| Crystal | Space group | Functional | Remark | B_0 [GPa] |
|---|---|---|---|---|
| cubic HfNiPb | #216 | DFT (PBEsol) | doubtful | 131 |